amorphous InGaZnO4 of low density (5.53 g/cm³), O atom (bonded to 2 In, 1 Ga and 1 Zn; to 1 In, 1 Ga and 1 Zn without the defect; 2.55 Å from the defect) at an O vacancy (charge +2; the missing O was bonded to 1 In, 1 Ga and 2 Zn; nearest metals Ga at 2.4 Å, In at 2.5 Å, Zn at 2.5 Å, Zn at 2.8 Å and Ga at 3.2 Å) by LAK on r2SCAN geometries (remark: such values missed their lab check; a learned potential made the glass) -> nuclear quadrupole coupling constant C_Q of ¹⁷O -2.76 MHz